Simulation summary

Crystal	System	Method	Remark	Result
CO2 adsorbed on hydroxylated β-Ga2O3(010), with 5.8 terminal OH and 5.8 bridging OH per nm²	coverage 0.73 per nm², intact	ωB97M-V//r2SCAN+rVV10	not checked against measurements	energy of adsorption, negative when adsorption is favorable -0.40 eV
Ir(hfac)(CO)2 adsorbed on Ir(111) precovered with 4.3 C2H5 per nm²	1.61 nm² cell, hfac: hexafluoroacetylacetonate	r2SCAN+rVV10//rev-vdW-DF2	the same calculation in rev-vdW-DF2 missed its lab check on clean surfaces	E<sub>ad</sub> (negative = bound) -2.46 eV; change in E<sub>ads</sub> with respect to the pristine surface (positive = less strongly bound) 1.15 eV
SiMe3Cl adsorbed on GaN(0001), with three Cl for every four top Ga atoms	coverage 0.95 per nm², intact	rev-vdW-DF2//r2SCAN+rVV10	not checked against measurements; the slab has an unscreened polarization field	energy of adsorption, negative when adsorption is favorable -0.33 eV
C<sub>2</sub>H<sub>4</sub> adsorbed on single-layer WS<sub>2</sub> without a substrate	coverage 0.72 per nm², intact	ωB97M-V//r2SCAN+rVV10	not checked against measurements	energy of adsorption, negative when adsorption is favorable -0.23 eV
Al(C<sub>2</sub>H<sub>5</sub>)<sub>2</sub>Cl on the Al-terminated (110) surface of D0₂₃ ZrAl<sub>3</sub>	-	rev-vdW-DF2	this method missed its lab check; some starts fell apart, so it may be short-lived	E<sub>ad</sub> (negative = bound) -1.64 eV; formation energy relative to Al(s), CH<sub>4</sub>(g), HCl(g) and H<sub>2</sub>(g) 0.09 eV
adsorbed Si<sub>2</sub>H<sub>6</sub> on iPr-amd-precovered (1.3 nm⁻²) Co/Si-terminated CoSi(100)	1.56 nm² cell, iPr-amd: N,N'-diisopropylacetamidinate	r2SCAN+rVV10//rev-vdW-DF2	the same calculation in rev-vdW-DF2 missed its lab check on clean surfaces; it may split as it lands; the slab's lower magnetic state isn't used	E<sub>ad</sub> (negative = bound) -2.55 eV
SiCl<sub>4</sub> on the Ni-terminated (100) surface of δ-Ni<sub>2</sub>Si (axes b < a < c) bearing 15.3 Si atoms per nm²	1.05 nm² cell	rev-vdW-DF2	this method missed its lab check on clean surfaces	E<sub>ad</sub> (negative = bound) -0.47 eV
Al(C<sub>2</sub>H<sub>5</sub>)<sub>3</sub> adsorbed on the Al-terminated Al<sub>3</sub>Ti(110) surface precovered with 17.1 Al atoms/nm²	1.4 nm² cell	r2SCAN+rVV10//rev-vdW-DF2	the same calculation in rev-vdW-DF2 missed its lab check on clean surfaces	E<sub>ad</sub> (negative = bound) -0.94 eV
SiF<sub>4</sub> adsorbed on a bare In<sub>0.5</sub>Ga<sub>0.5</sub>As(110) slab	coverage 0.69 per nm², intact	rev-vdW-DF2//r2SCAN+rVV10	the same calculation in r2SCAN+rVV10 missed its lab check; the alloy is an ordered stand-in	energy of adsorption, negative when adsorption is favorable -0.27 eV
SiHCl<sub>3</sub>/RhSi(011) (MnP-type, b < a < c setting, Si-terminated) with 12.6 Si/nm² preadsorbed	1.58 nm² cell	RPBE//rev-vdW-DF2	the same calculation in rev-vdW-DF2 missed its lab check on clean surfaces; the search may have missed a lower arrangement of the layer	E<sub>ad</sub> (negative = bound) 0.24 eV
HCl adsorbed on the O-precovered (7.2 nm⁻²), Si-terminated (112) surface of tetragonal WSi<sub>2</sub>	1.24 nm² cell	r2SCAN+rVV10//rev-vdW-DF2	the same calculation in rev-vdW-DF2 missed its lab check on clean surfaces; the surface itself rearranges; the layer rearranges into a lower form than its reference; the layer has a lower arrangement that the search missed; the search may have missed a lower arrangement of the layer; may include a further rebuilding of the surface	E<sub>ad</sub> (negative = bound) -0.23 eV; change in E<sub>ads</sub> with respect to the pristine surface (positive = less strongly bound) 0.05 eV
N2H4 adsorbed on Ru(10-15) precovered with 1.8 PhEt per nm²	1.69 nm² cell, PhEt: ethylbenzene	rev-vdW-DF2	this method missed its lab check on clean surfaces	E<sub>ad</sub> (negative = bound) -1.43 eV